First-principles data

SCAN predicts that the TiPtSi(110) surface (F4̄3m) (slab thickness = 10.4 Å) has an E_vac − E_VBM of 4.4 eV.